| compound | system | theory | remark | ¹⁷O quadrupole coupling C_Q (eQV_zz/h) [MHz] | EFG tensor asymmetry |
|---|---|---|---|---|---|
| amorphous InGaZnO4 (cooled at 270 K/ps) | O atom (bonded to 1 In and 3 Ga; to 1 In and 2 Ga without the defect; 2.51 Å from the defect) at interstitial H (charge -1; as H on metal; nearest metals Ga at 1.7 Å, Zn at 1.8 Å, Zn at 2.6 Å, In at 3.0 Å and Ga at 3.1 Å) | r2SCAN meta-GGA | such values missed their lab check; a learned potential made the glass; usually not the lowest form at this charge | -2.25 | 0.88 |